DFT results

Pd₂B(010) deposited on PbO(100); r2SCAN+rVV10 with HSE06 band edges (remark: this method failed a lab check: a barrier's change between two metals on one substrate); n-type Schottky barrier: 1.03 eV; p-type Schottky barrier: 1.87 eV
CoPt(001) deposited on monoclinic Ga₂O₃(100); r2SCAN+rVV10 with HSE06 band edges (remark: this method failed a lab check: a barrier's change between two metals on one substrate); n-type Schottky barrier: 0.249 eV; p-type Schottky barrier: 3.92 eV